Task: estimate the HSE06 result for Hf$_2$Ti$_3$VIn$_2$C$_2$ (Fmmm, #69) (remark: doubtful: the cell and its end members may not have kept one structure).
Answer: HfTi$_2$InC–HfV$_2$InC mixing energy (P4/mmm endmembers as reference) -5.341 meV atom⁻¹